DFT results

Calculations on a neutral cobalt vacancy (VCo) in FeCo2S4 (I41/amd, no. 141) (28-atom host supercell, chemical potentials taken from the elemental phases) with HSE06 (remark: doubtful: it includes the strain energy of another functional's geometry) yield a formation energy E_f of 1.15 eV. Calculations on a neutral silicon vacancy (VSi) in CaAl2Si2 (P63/mmc, no. 194) (30-atom host supercell, chemical potentials taken from the elemental phases) with HSE06 (remark: doubtful: it includes the strain energy of another functional's geometry) yield a formation energy E_f of 1.86 eV. With HSE06, we obtain for a neutral arsenic-on-indium antisite (AsIn) (site 4 of 5) in In5AlAs6 (C2, no. 5) (36-atom host supercell, chemical potentials taken from the elemental phases) (remark: doubtful: it includes the strain energy of another functional's geometry) a formation energy E_f of 2.13 eV. With rVV10, we obtain for a neutral sulfur-on-antimony antisite (SSb) (next to 3 S and 3 Te) in Ge2Sb4S3Te5 (Cm, no. 8) (42-atom host supercell, chemical potentials taken from the elemental phases) a formation energy E_f of 1.19 eV.